Q: What does r²SCAN give for t-phase HfO2 (P42/nmc) with 18.8% Dy (cation-site basis) and 4.69% compensating O vacancies (O-site basis) (fully relaxed Hf26Dy6O61 supercell, one special quasi-random structure) (remark: not checked against measurements; the tetragonal cell is distorted, and is tetragonal only on average; nearer to cubic than to tetragonal; 4f levels left out)?
A: The theoretical band gap (counting any defect levels) is 4.71 eV.

Task: estimate the HSE06 on r²SCAN+rVV10 geometries result for zinc blende GaN with Ca on 8.33% of the cation sites and Ta on 4.17% of the cation sites (stress-free, one quasi-random Ga42Ca4Ta2N48 cell) (remark: this method missed its lab check).
Answer: theoretical band gap (counting any defect levels) 2.26 eV